First-principles data

GGA-PBEsol predicts that ZnC4H4SeS3 [No. 1] (pressure: 2 GPa) has a lattice constant a of 5.589 Å, a lattice constant b of 5.768 Å, a cell parameter along the c axis of 7.284 Å, a mass density of 2.453 g/cc, a mean nearest-neighbour distance of 1.444 Å and a min. Zn–1NN distance of 2.287 Å.
r²SCAN0 predicts that SrGaBS4 [No. 125] has a mean atomic volume of 22.5 Å³ per atom.
HSE gives GeSeH2 [No. 8] (in the unit cell of GeSH2) a theoretical energy gap of 2.35 eV.
PBEsol+DMFT predicts that CrMo2Fe6Si3 [No. 71] has a largest long-lived d-shell local moment in the paramagnetic state of 1.918 μB and a max. instantaneous d moment of 2.603 μB.